Calculated properties

We ran r2SCAN on ordered K₀.₅Li₀.₅AlSi [P4mm, #99] (remark: doubtful) and found that its ⟨dNN⟩ (Li site, 8-fold coordination) is 2.907 Å.